Compound & Space group & Functional & Remark & Calculated minimum direct band gap [eV] \\
\hline
Pb$_3$S$_2$Se & C2/c, no. 15 & WC & doubtful: the gap is so narrow that the bands may be crossed or inverted & 0.125 \\